According to LDA, the (110) surface plane of cassiterite (tin dioxide) (film thickness 6.8 Å) has an electron affinity of 6.97 eV. In experiments on SnO2 (P42/mnm), the electron affinity is 4.5 eV.